r2SCAN with semicore states gives an O atom (bonded to 2 In, 1 Ga and 1 Zn at 1.83 to 2.35 Å) in In-Ga-Zn oxide (amorphous, 2:1:3 metal atomic ratio) (quenched structure 7, no defects) (remark: such values missed their lab check; a learned potential made the glass) a ¹⁷O quadrupole coupling constant (C_Q) of -2.86 MHz.

r2SCAN+rVV10//rev-vdW-DF2 gives dissociation of adsorbed Ni(CO) into adsorbed Ni and adsorbed CO on Al/Ni-terminated NiAl(110) precovered with 4.3 Al(CH3)/nm² (lateral cell area: 0.94 nm²) (remark: this method puts whole depositions too far uphill) an energy of reaction with all species adsorbed separately of 0.72 eV.

r2SCAN+rVV10 predicts that antipolar orthorhombic Pbca Hf0.5Zr0.5O2 with a cerium cation fraction of 12.5% (coherent with the (111) plane of the polar phase at 0% biaxial strain, in its own most stable orientation, one SQS supercell (Hf14Zr14Ce4O64)) has a unit-cell volume per cation site of 34.38 Å^3 and an average in-plane stress (positive = tensile, negative = compressive) of 1.2 GPa.

LAK on r2SCAN geometries gives a Ga atom (bonded to 4 O; 3.12 Å from the defect) at interstitial H (charge -1; as H on metal; nearest metals Zn at 1.6 Å, In at 2.2 Å, Zn at 2.6 Å, Ga at 2.7 Å and Ga at 3.1 Å) in In-Ga-Zn oxide (amorphous, 1:3:6 metal atomic ratio) (remark: such values missed their lab check; a learned potential made the glass; usually not the lowest form at this charge; includes a lasting rearrangement of the glass) a ⁷¹Ga quadrupole coupling constant (C_Q) of -12.5 MHz.

r2SCAN-D4//ωB97X-D3(BJ) gives the gas-phase protolysis Pt(MeCp)(CH3)3 + (CH3)3CNH2 → Pt((CH3)3CNH)(MeCp)(CH3)2 + CH4 (remark: the same calculation in ωB97M-V missed its lab check on transition metals' reaction enthalpies) a reaction enthalpy ΔHr (298 K) of 20.6 kJ mol⁻¹.

ωB97M-V//r2SCAN+rVV10 gives the reaction Ga(CF3COO)3* → Ga vacancy + Ga(CF3COO)3(g) at a top Ga atom (originally bonded to 3 F and 2 O) on surface-fluorinated β-Ga2O3(010), 11.6 F nm⁻² (A = 1.37 nm² per surface cell) (remark: not checked against measurements; a state may be metastable; the surface is metastable, as it has a lower form) a desorption energy of the etching product of 5.65 eV.

rev-vdW-DF2 gives a 6-layer stack of WS2 in AbA BcB AbA BcB CaC BcB stacking (sites lettered from the bottom, anions in capitals) (remark: not checked against measurements) a separation of the closest atomic planes of layers 1 and 2 (numbered bottom to top) of 3.051 Å, a separation of the closest atomic planes of layers 2 and 3 (numbered bottom to top) of 3.051 Å, a separation of the closest atomic planes of layers 3 and 4 (numbered bottom to top) of 3.051 Å, a separation of the closest atomic planes of layers 4 and 5 (numbered bottom to top) of 3.051 Å and a separation of the closest atomic planes of layers 5 and 6 (numbered bottom to top) of 3.051 Å.

binary-encounter-Bethe (BEB) theory on G0W0 levels//ωB97X-D3(BJ) gives gaseous ReOF2 (name: difluorooxorhenium) (remark: not checked against measurements) a k_ion (Maxwellian electrons, kBT = 2 eV) of 1.9e-16 m³/s, a k_ion (Maxwellian electrons, kBT = 3 eV) of 1.5e-15 m³/s, a k_ion (Maxwellian electrons, kBT = 5 eV) of 9.4e-15 m³/s and a k_ion (Maxwellian electrons, kBT = 10 eV) of 5.1e-14 m³/s.

a collision-limit estimate on ωB97M-V//PBE0-D3(BJ) predicts that the gas-phase reaction MgCp(OtBu) → MgCp + OtBu (remark: not checked against measurements) has an upper bound on log10(k∞/s⁻¹) at 200 °C of -27.1, an upper bound on log10(k∞/s⁻¹) at 300 °C of -19.2 and an upper bound on log10(k∞/s⁻¹) at 400 °C of -13.6.

ωB97M-V//ωB97X-D3(BJ) gives the gas-phase dissociation Hf(iPr)(NMe2)3⁻ → Hf(NMe2)3 + iPr⁻ (remark: not checked against measurements; the ion is at best metastable) an energy change on dissociation at 0 K of 2.72 eV.

ωB97M-V//ωB97X-D3(BJ) predicts that an intermediate in the gas-phase formation of Al(CH3)F2 and Ga(CH3)2F from AlF3 and Ga(CH3)3 via ligand exchange (total spin 0, having both the existing and the new bonds) (remark: not checked against measurements) has a H(298 K) − ΣH(free reactants, 298 K) of -116.8 kJ mol⁻¹.

RPBE gives cluster of 6 In atoms on Rh(111) (not reacted with the substrate) (remark: the same calculation in r2SCAN+rVV10 missed its lab check; a larger cell may hold a lower, longer shape; the program warned about an electronic state) a heaped or upright minus flat-lying energy difference of 0.82 eV.

r2SCAN with a full core hole predicts that an O atom (of a hydroxyl; neighbours Zn at 1.98 Å (which has 4 O), Zn at 2.00 Å (4 O), In at 2.20 Å (5 O); H at 1.007 Å; 1.01 Å from the defect) at interstitial H (charge +1; as a hydroxyl; nearest metals Zn at 2.4 Å, Zn at 2.4 Å, In at 2.6 Å, Ga at 2.7 Å and In at 2.9 Å) in In-Ga-Zn oxide (amorphous, 5:1:6 metal atomic ratio) (remark: such values missed their lab check; a learned potential made the glass) has a chemical shift of the O K absorption edge onset vs. the same atom with the defect absent of 2.16 eV and an O K-edge XANES centroid shift (same atom, with defect minus without) of 1.00 eV.

optB88-vdW on rev-vdW-DF2 geometries predicts that an ordered monolayer of the phosphonic acid C11H25O3P (R-PO(OH)2 → RPO3H* + H*, R = undecyl, H* on a surface anion) on clean rutile TiO2(110) (5.23 molecules/nm², 2 per cell) (remark: not checked against measurements; sensitive to the slab's thickness; not every molecule is bonded to the surface; protons moved, so the layer isn't quite the equation's product) has a ΔE_rxn per molecule (vs uncoated surface + gas, negative if favourable) of -3.23 eV.

r2SCAN gives an Pt atom inserted into amorphous Ta75Si25 (largest-void insertion with ionic relaxation, mean of the per-site values) (remark: not checked against measurements; a learned potential made the glass) a dissolution energy relative to bulk Pt of -0.07 eV.

PBE0-D3(BJ)//ωB97X-D3(BJ) predicts that the gas-phase silylation Pt(acac)2 + SiH2Cl2 → Pt(SiHCl2)(acac) + Hacac (Hacac: acetylacetone (enol), acac: acetylacetonate) (remark: not checked against measurements) has a 298 K enthalpy of the transition structure for elementary step 1 of 2 on the singlet PES relative to infinitely separated reactants of 94.2 kJ mol⁻¹.

rev-vdW-DF2 on r2SCAN+rVV10 geometries predicts that one H2 molecule on free-standing graphene with a divacancy whose 4 rim atoms each carry one H (remark: r2SCAN+rVV10 missed its lab check on the few such cases measured) has a physisorption binding energy Eb (negative for a bound state) of -0.068 eV.

rev-vdW-DF2 + harmonic transition-state theory gives migration of the H atom from a deeper site toward the Si-terminated (021) surface of ZrSi2 (axes c < a < b, 1.6 H atoms/nm², from its most stable site up to 2.58 Å deep to that on the surface, no tunneling) (remark: not checked against measurements; almost no barrier, so only a formal rate) a log10 k (k in s⁻¹) at 200 °C of 12.9, a log10 k (k in s⁻¹) at 300 °C of 13.0 and a log10 k (k in s⁻¹) at 400 °C of 13.0.

HSE06 on r2SCAN geometries gives an H atom (neighbours Zn at 1.76 Å (which has 2 O), Zn at 1.78 Å (4 O), Zn at 2.12 Å (4 O); nearest O at 2.55 and 2.62 Å) at an O vacancy with one H 2.7 Å away (charge -1; as H on metal; the missing O was bonded to 4 Zn; the metals nearest to the vacant site are Zn at 1.6 Å, Zn at 1.7 Å, Zn at 1.7 Å, Zn at 2.8 Å and Zn at 3.1 Å) in amorphous In-Zn oxide (In:Zn = 1:5) (remark: such values missed their lab check, which had only other elements; a learned potential made the glass; metals trap two of the electrons, and in HSE06 such forms are almost never as stable as charge +1) a ²H quadrupole coupling constant C_Q of -0.037 MHz and a η (EFG) of 0.51.

r2SCAN ΔSCF on HSE06 geometries gives an Al atom (bonded to 6 O at 1.91 to 2.14 Å; 3.5 Å from the defect's centre; 4.6 Å into the amorphous Al2O3 from the other interface) at interstitial H (charge +1; 4.5 Å into the amorphous Al2O3 from the interface) in a stack of a-Al2O3/β-Ga2O3(-201) (remark: atoms' shifts narrowly missed their lab check; one small model of the interface; the glass has partly ordered; includes a wider rearrangement of the stack; the frozen core made Al's shifts 12% off in test molecules) an Al 2p CLS vs. mean BE inside defect-free a-Al2O3 of 0.51 eV.

r2SCAN on r2SCAN+rVV10 geometries predicts that the reaction Sr-O + H2 → Sr-H + H-O of one molecule with one Sr-O bond in glassy SrTiO3 (lowest located in a site search for this bond type) (remark: barely checked against measurements; a learned potential made the glass; probably about 0.2 eV too low, to judge by coupled cluster on molecules; the search is unsure in glasses with a metal; reducing the cations instead may be far more favourable; the attacked bond doesn't fully break) has an energy of the activated complex relative to the free gas and the bare glass of 0.39 eV.

TASK on r2SCAN geometries predicts that Hf-substituted cubic SrTiO3 (Pm-3m) ([Hf] = 2.1×10²¹ cm⁻³, 12.5% of Ti sites) (regularly spaced neutral dopants, constrained to the pristine r2SCAN cell, no SO coupling) (remark: not checked against measurements; forms that distort the whole host were lower) has a change in VBM energy due to doping, with the host atom cores as reference of -0.045 eV, a Bloch spectral weight of the VB edge of 99 %, a hafnium character of the valence band edge of 0.0 %, a shift of the conduction band minimum on doping, referenced to the host atomic cores of 0.060 eV, a spectral weight PKm(k) of the conduction band edge state of 68 % and a proportion of the CBM wavefunction residing on Hf of 0.3 %.

RPBE//rev-vdW-DF2 predicts that RuO4 on the (10-15) surface of ruthenium precovered with 8.9 CO species per nm² (lateral cell area: 1.35 nm²) (remark: the same calculation in rev-vdW-DF2 missed its lab check on clean surfaces; the layer rearranges into a higher form than its reference, and a lower one may exist; the search may have missed a lower arrangement of the layer) has an adsorption energy E_ads (negative = bound) of -0.93 eV.

LAK on r2SCAN geometries predicts that an O atom (bonded to 2 Ga and 1 Zn; 3.08 Å from the defect) at an O vacancy with one H 2.5 Å away (charge +1; as H on metal; the missing O was bonded to 3 Ga; the metals nearest to the vacant site are Ga at 1.8 Å, Ga at 2.2 Å, Ga at 2.3 Å, Zn at 2.8 Å and Ga at 3.1 Å) in In-Ga-Zn oxide (amorphous, 1:4:1 metal atomic ratio) (remark: such values missed their lab check; a learned potential made the glass) has a ¹⁷O quadrupole coupling constant (C_Q) of 4.31 MHz.

HSE06 predicts that Si_Ga point defect close to the interface of amorphous Al2O3 on amorphous InGa3Zn2O8 (4-coordinated site (all O) in amorphous InGa3Zn2O8, 0.3 Å away from interface 1) (remark: one site in one model; shallow levels aren't counted) has a stable charge state across the a-InGa3Zn2O8 band gap of 1 e.

r2SCAN predicts that the recoil ejection of F from the surface of F-modified MgO(100) (O → 2 F, 0.7 per nm²), initially bare (PKA: F with 5 F–Mg bonds to the surface, depth from topmost atom: 1.86 Å, direction: outward normal, cell: 1.41 nm², temperature: 0 K) (remark: not checked against measurements) has an unrelaxed removal energy of neutral F (all atoms fixed) of 7.54 eV.

r2SCAN+rVV10 predicts that the reaction CH3* → CH2* + H* (decomposition of an adsorbed fragment; the group's H moves to a surface Ge atom that is bonded to its site, and its C atom bonds to a surface Ge atom that is bonded to its site) at neighbouring atoms of two dimers in one row (Ge-CH3 and Ge-H) on otherwise clean Ge(001)-2×1 (2.56 nm² cell) (remark: this method missed its lab check on barriers) has an activation energy of 1.87 eV and a reverse activation energy of 1.33 eV.

HSE06 ΔSCF on r2SCAN geometries predicts that a Zn atom (neighbours O at 1.92, 1.97 and 1.98 Å; H at 1.66 Å; nearest metal Zn at 2.52 Å; 1.66 Å from the defect) at interstitial H (charge -1; as H on metal; nearest metals Zn at 1.7 Å, Zn at 1.7 Å, Ga at 2.9 Å, Zn at 3.2 Å and Zn at 3.2 Å) in amorphous GaZnO_x (Ga/Zn = 1/5) (remark: not checked against measurements; a learned potential made the glass; usually not the lowest form at this charge; without the cell's charged background, about 0.2 eV higher per unit of positive charge) has a Zn 2p core-level shift (CLS) from the mean Zn binding energy in the pristine film of -0.40 eV.

r2SCAN+rVV10 gives a gain peak (mostly the antisymmetric C-H stretch of CH3 bonded to Si; the lower in wavenumber of 2 such) in the infrared difference spectrum (after less before, reacting groups only, field normal to the surface, 20 cm-1 line width) of the step SiMe3(NMe2) → SiMe3* + NMe2* on bare hexagonal La2O3(0001) (A_cell = 1.2 nm²) (remark: such values missed their lab check in r2SCAN+rVV10; the product may have lower forms) a harmonic vibrational wavenumber ν̃ of 3056 1/cm.

PBEsol gives the band of the antisymmetric N-C stretch of CH3 bonded to N (mixed with the rock of CH3 bonded to N; the lower in wavenumber of 2 such; one mode per cell) at the reacting site after the step O-Mo(NMe2)3* → O-MoH(NMe2)2* + MeN=CH2 (earlier: Mo(NMe2)4 binds at O-H and loses NMe2 as HNMe2) on (101)-oriented alpha-cristobalite SiO2 with 4.9 Q3 Si-OH surface sites per nm² (A_cell = 1.6 nm²) (remark: not checked against measurements; the product may have lower forms) an out-of-plane IR intensity per cell of 0.0 km/mol.

RPBE//rev-vdW-DF2 gives the reaction TaF5* → TaF4* + F* on Al-terminated Al3Ta(110) precovered with 17.2 H per nm² (1.4 nm² cell) (remark: the surface itself rearranges; the search may have missed a lower arrangement of the layer; may include a further rebuilding of the surface; it binds differently on the clean surface) a transition-state destabilization relative to the clean surface, both energies referenced to the gas (positive = less stable) of 0.85 eV.

r2SCAN gives the P–P complex (P_Si–P_Si) in orthorhombic N2OSi2 [Cmc21] (lowest-energy configuration for each charge state) (remark: not checked against measurements) a defect relaxation volume for q = 0 of -0.7 Å^3, a rate of change of formation energy with (001) in-plane biaxial tensile strain at charge 0 of -37 meV/% and a strain derivative of the defect formation energy under uniaxial tension along [100], charge state 0 of 45 meV/%.